Relaxed structures from a DFT study of Hacac adsorbed on Al/Ru-terminated RuAl(110)

They can include metastable forms and reference structures, such as a clean host or a free molecule. Learned potentials proposed many of the starting structures, and made any amorphous part.

A slab (Al32C5H8O2Ru32), relaxed in rev-vdW-DF2 with the first 32 atoms held:
79
Lattice="10.3674 0 0 -3.4558 9.7744 0 0 0 22.5" pbc="T T F"
Ru 0.864 1.222 6
Al 3.456 1.222 6
Ru 6.048 1.222 6
Al 8.639 1.222 6
Al 0 3.665 6
Ru 2.592 3.665 6
Al 5.184 3.665 6
Ru 7.776 3.665 6
Ru -0.864 6.109 6
Al 1.728 6.109 6
Ru 4.32 6.109 6
Al 6.912 6.109 6
Al -1.728 8.553 6
Ru 0.864 8.553 6
Al 3.456 8.553 6
Ru 6.048 8.553 6
Al 0 0 8.116
Ru 2.592 0 8.116
Al 5.184 0 8.116
Ru 7.776 0 8.116
Ru -0.864 2.444 8.116
Al 1.728 2.444 8.116
Ru 4.32 2.444 8.116
Al 6.912 2.444 8.116
Al -1.728 4.887 8.116
Ru 0.864 4.887 8.116
Al 3.456 4.887 8.116
Ru 6.048 4.887 8.116
Ru -2.592 7.331 8.116
Al 0 7.331 8.116
Ru 2.592 7.331 8.116
Al 5.184 7.331 8.116
Ru 6.062 1.219 10.205
Al 8.648 1.234 10.198
Al 3.485 1.26 10.174
Al -0.018 3.645 10.179
Ru 2.578 3.682 10.211
Al 5.172 3.659 10.21
Ru 7.752 3.669 10.207
Ru -0.845 6.105 10.244
Al 1.744 6.139 10.202
Ru 4.334 6.1 10.211
Al 6.92 6.134 10.211
Al -1.769 8.503 10.246
Al 3.433 8.538 10.2
Ru 6.027 8.564 10.218
Ru 0.888 1.205 10.259
Ru 0.827 8.563 10.254
Ru 0.909 4.809 12.244
Al 5.195 0.015 12.33
Ru 7.754 0.015 12.278
Ru 4.282 2.455 12.291
Ru 9.418 2.509 12.277
Ru 6.048 4.893 12.284
Al 8.626 4.918 12.305
Ru 2.635 7.328 12.31
Al 5.199 7.339 12.34
Ru -0.805 9.703 12.279
Al 10.302 0.02 12.351
Al 1.706 2.401 12.397
Al 6.855 2.456 12.354
Al 3.476 4.891 12.362
Al 0.059 7.269 12.422
Ru 7.766 7.34 12.493
O 1.185 0.768 13.704
C -1.473 9.518 14.268
C -2.291 8.285 14.425
C -1.735 6.966 14.478
O -0.261 6.969 14.457
H 0.058 6.04 14.568
H 7.148 8.422 15
H 3.367 1.141 15.158
H 8.424 4.929 15.216
C 2.85 0.205 15.412
H 7.017 5.976 15.482
C 8.115 5.956 15.47
H 0.144 9.213 15.649
H 2.226 0.371 16.309
H -1.876 6.192 16.482

A slab (Al32C5H8O2Ru32), relaxed in rev-vdW-DF2 with the first 32 atoms held:
79
Lattice="10.3674 0 0 -3.4558 9.7744 0 0 0 22.5" pbc="T T F"
Ru 0.864 1.222 6
Al 3.456 1.222 6
Ru 6.048 1.222 6
Al 8.639 1.222 6
Al 0 3.665 6
Ru 2.592 3.665 6
Al 5.184 3.665 6
Ru 7.776 3.665 6
Ru -0.864 6.109 6
Al 1.728 6.109 6
Ru 4.32 6.109 6
Al 6.912 6.109 6
Al -1.728 8.553 6
Ru 0.864 8.553 6
Al 3.456 8.553 6
Ru 6.048 8.553 6
Al 0 0 8.116
Ru 2.592 0 8.116
Al 5.184 0 8.116
Ru 7.776 0 8.116
Ru -0.864 2.444 8.116
Al 1.728 2.444 8.116
Ru 4.32 2.444 8.116
Al 6.912 2.444 8.116
Al -1.728 4.887 8.116
Ru 0.864 4.887 8.116
Al 3.456 4.887 8.116
Ru 6.048 4.887 8.116
Ru -2.592 7.331 8.116
Al 0 7.331 8.116
Ru 2.592 7.331 8.116
Al 5.184 7.331 8.116
Ru 0.864 1.233 10.199
Al 3.456 1.222 10.21
Ru 6.061 1.215 10.213
Al 8.626 1.212 10.217
Al -0.005 3.662 10.213
Ru 2.584 3.659 10.198
Al 5.184 3.663 10.214
Ru 7.776 3.663 10.207
Ru -0.862 6.106 10.203
Al 1.732 6.122 10.205
Ru 4.326 6.122 10.236
Al 6.914 6.101 10.197
Ru 0.862 8.542 10.198
Ru 6.04 8.548 10.24
Al -1.724 8.564 10.205
Al 3.453 8.557 10.322
Ru 2.583 0.01 12.306
Al 5.148 0.016 12.255
Ru 9.503 2.406 12.29
Ru 4.29 2.464 12.299
Al 6.896 2.455 12.308
Al -1.659 4.846 12.338
Ru 0.891 4.886 12.279
Al 3.467 4.895 12.284
Ru 6.131 4.87 12.294
Ru -2.536 7.29 12.261
Al 0.011 7.335 12.325
Al 5.207 7.312 12.33
Al -3.428 9.755 12.29
Al 1.711 2.447 12.35
Ru 7.714 0.065 12.539
Ru 2.543 7.311 12.478
O 5.059 6.92 14.143
C 3.673 6.781 14.384
C 2.913 7.989 14.521
C 3.512 9.34 14.495
H 5.24 8.443 14.617
O 4.912 9.41 14.668
H 3.796 4.672 14.911
H 5.22 0.722 15.046
H 1.978 7.912 15.086
H 6.767 1.59 15.229
C 6.276 0.614 15.337
C 3.364 5.613 15.292
H 2.281 5.476 15.414
H 3.823 5.804 16.278
H 6.319 0.311 16.399

A slab (Al32C5H8O2Ru32), relaxed in rev-vdW-DF2 with the first 32 atoms held:
79
Lattice="10.3674 0 0 -3.4558 9.7744 0 0 0 22.5" pbc="T T F"
Ru 0.864 1.222 6
Al 3.456 1.222 6
Ru 6.048 1.222 6
Al 8.639 1.222 6
Al 0 3.665 6
Ru 2.592 3.665 6
Al 5.184 3.665 6
Ru 7.776 3.665 6
Ru -0.864 6.109 6
Al 1.728 6.109 6
Ru 4.32 6.109 6
Al 6.912 6.109 6
Al -1.728 8.553 6
Ru 0.864 8.553 6
Al 3.456 8.553 6
Ru 6.048 8.553 6
Al 0 0 8.116
Ru 2.592 0 8.116
Al 5.184 0 8.116
Ru 7.776 0 8.116
Ru -0.864 2.444 8.116
Al 1.728 2.444 8.116
Ru 4.32 2.444 8.116
Al 6.912 2.444 8.116
Al -1.728 4.887 8.116
Ru 0.864 4.887 8.116
Al 3.456 4.887 8.116
Ru 6.048 4.887 8.116
Ru -2.592 7.331 8.116
Al 0 7.331 8.116
Ru 2.592 7.331 8.116
Al 5.184 7.331 8.116
Ru 0.877 1.22 10.199
Al 3.46 1.229 10.229
Ru 6.05 1.214 10.191
Al 8.65 1.228 10.204
Al 0.001 3.659 10.199
Ru 2.596 3.668 10.23
Al 5.183 3.652 10.213
Ru 7.771 3.675 10.19
Ru -0.872 6.119 10.207
Al 1.729 6.099 10.191
Al -1.744 8.536 10.231
Al 3.465 8.549 10.176
Ru 6.048 8.543 10.233
Ru 0.859 8.558 10.2
Ru 4.333 6.091 10.301
Al 6.918 6.125 10.27
Ru 2.503 7.423 12.231
Ru 7.698 0.036 12.263
Al 10.336 0.016 12.286
Al 5.114 0.061 12.344
Ru -0.837 2.443 12.293
Al 6.952 2.423 12.28
Ru 4.322 2.47 12.309
Al -1.683 4.872 12.292
Ru 0.867 4.872 12.273
Al -0.016 7.304 12.322
Al 5.141 7.417 12.347
Ru -0.896 9.754 12.284
Al 1.751 2.429 12.353
Ru 6.122 4.772 12.423
Al 3.423 4.949 12.451
Ru -2.569 7.325 12.549
H -2.006 8.038 14.144
O 5.23 7.42 14.214
C 6.466 6.773 14.32
H 4.376 2.514 14.447
C 5.187 4.561 14.372
O 3.907 5.258 14.424
C 6.39 5.327 14.511
H 4.184 6.242 14.499
C 7.58 7.542 14.922
C 5.036 3.219 15.031
H 7.237 4.846 15.009
H 6.008 2.729 15.169
H 7.211 8.442 15.431
H -2.137 6.939 15.569
H 4.531 3.329 16.007

A slab (Al32C5H8O2Ru32), relaxed in rev-vdW-DF2 with the first 32 atoms held:
79
Lattice="10.3674 0 0 -3.4558 9.7744 0 0 0 22.5" pbc="T T F"
Ru 0.864 1.222 6
Al 3.456 1.222 6
Ru 6.048 1.222 6
Al 8.639 1.222 6
Al 0 3.665 6
Ru 2.592 3.665 6
Al 5.184 3.665 6
Ru 7.776 3.665 6
Ru -0.864 6.109 6
Al 1.728 6.109 6
Ru 4.32 6.109 6
Al 6.912 6.109 6
Al -1.728 8.553 6
Ru 0.864 8.553 6
Al 3.456 8.553 6
Ru 6.048 8.553 6
Al 0 0 8.116
Ru 2.592 0 8.116
Al 5.184 0 8.116
Ru 7.776 0 8.116
Ru -0.864 2.444 8.116
Al 1.728 2.444 8.116
Ru 4.32 2.444 8.116
Al 6.912 2.444 8.116
Al -1.728 4.887 8.116
Ru 0.864 4.887 8.116
Al 3.456 4.887 8.116
Ru 6.048 4.887 8.116
Ru -2.592 7.331 8.116
Al 0 7.331 8.116
Ru 2.592 7.331 8.116
Al 5.184 7.331 8.116
Ru 0.853 1.228 10.245
Al 3.448 1.233 10.182
Ru 6.031 1.234 10.199
Al 8.626 1.198 10.207
Al -0.01 3.659 10.238
Ru 2.584 3.671 10.215
Al 5.173 3.683 10.221
Ru 7.779 3.66 10.201
Ru -0.868 6.108 10.215
Al 1.72 6.107 10.217
Ru 4.305 6.113 10.2
Al 6.909 6.105 10.205
Al -1.719 8.55 10.205
Ru 0.874 8.554 10.208
Al 3.466 8.578 10.228
Ru 6.062 8.552 10.236
Ru 4.268 2.42 12.292
Al 6.817 2.513 12.27
Al 8.654 4.829 12.323
Ru 0.871 4.881 12.307
Ru 6.042 4.934 12.302
Ru -2.509 7.254 12.289
Al 0.06 7.312 12.347
Ru 2.626 7.32 12.294
Al 5.179 7.364 12.295
Al -3.313 9.696 12.315
Ru -0.737 9.768 12.252
Al 1.836 9.765 12.334
Ru 7.848 0.087 12.448
Al 1.678 2.443 12.361
Al 3.461 4.877 12.359
Ru 9.419 2.379 12.47
O 6.812 9.217 14.094
C 8.628 1.194 14.306
C 5.466 9.52 14.332
C -0.684 2.223 14.609
H 0.625 0.817 14.791
H 7.671 1.476 14.763
O 0.55 1.781 15.048
H 8.27 3.776 15.164
H 4.961 7.619 15.224
H -0.375 4.223 15.326
C -1.103 3.407 15.447
C 4.856 8.694 15.436
H 3.789 8.922 15.563
H 5.387 8.905 16.384
H 9.255 3.114 16.512

A slab (Al32C5H8O2Ru32), relaxed in rev-vdW-DF2 with the first 32 atoms held:
79
Lattice="10.3674 0 0 -3.4558 9.7744 0 0 0 22.5" pbc="T T F"
Ru 0.864 1.222 6
Al 3.456 1.222 6
Ru 6.048 1.222 6
Al 8.639 1.222 6
Al 0 3.665 6
Ru 2.592 3.665 6
Al 5.184 3.665 6
Ru 7.776 3.665 6
Ru -0.864 6.109 6
Al 1.728 6.109 6
Ru 4.32 6.109 6
Al 6.912 6.109 6
Al -1.728 8.553 6
Ru 0.864 8.553 6
Al 3.456 8.553 6
Ru 6.048 8.553 6
Al 0 0 8.116
Ru 2.592 0 8.116
Al 5.184 0 8.116
Ru 7.776 0 8.116
Ru -0.864 2.444 8.116
Al 1.728 2.444 8.116
Ru 4.32 2.444 8.116
Al 6.912 2.444 8.116
Al -1.728 4.887 8.116
Ru 0.864 4.887 8.116
Al 3.456 4.887 8.116
Ru 6.048 4.887 8.116
Ru -2.592 7.331 8.116
Al 0 7.331 8.116
Ru 2.592 7.331 8.116
Al 5.184 7.331 8.116
Ru 0.883 1.216 10.227
Al 3.46 1.229 10.198
Ru 6.055 1.235 10.197
Al 8.648 1.231 10.212
Al -0.004 3.659 10.208
Ru 2.598 3.665 10.205
Al 5.186 3.67 10.214
Ru 7.773 3.667 10.216
Ru -0.88 6.117 10.232
Al 1.715 6.103 10.195
Ru 4.312 6.106 10.206
Al 6.902 6.112 10.216
Ru 6.043 8.548 10.196
Al 3.453 8.562 10.196
Al -1.741 8.541 10.259
Ru 0.853 8.552 10.26
Al 10.318 0 12.282
Al 1.745 2.442 12.333
Ru 4.341 2.408 12.287
Ru -0.857 2.454 12.313
Al 3.494 4.841 12.344
Ru 0.899 4.874 12.288
Ru 6.068 4.861 12.3
Ru 2.648 7.282 12.264
Al 5.196 7.326 12.307
Al 1.76 9.772 12.31
Ru 4.306 9.767 12.294
Ru 2.523 0.002 12.383
Al 6.927 2.436 12.354
Al -1.698 4.893 12.355
Al 0.03 7.296 12.354
Ru 7.729 7.306 12.468
O 0.029 8.459 13.928
C -1.121 9.064 14.395
C -2.338 8.23 14.457
C -2.381 6.815 14.68
H 7.159 8.784 14.829
H -0.438 6.615 14.86
H 6.606 5.168 14.992
O -1.244 6.101 15.076
H 5.88 6.79 15.183
H 3.415 0.949 15.256
C 6.786 6.196 15.356
C 2.569 0.291 15.498
H 1.674 0.907 15.658
H 6.977 6.133 16.442
H -0.664 9.528 16.439
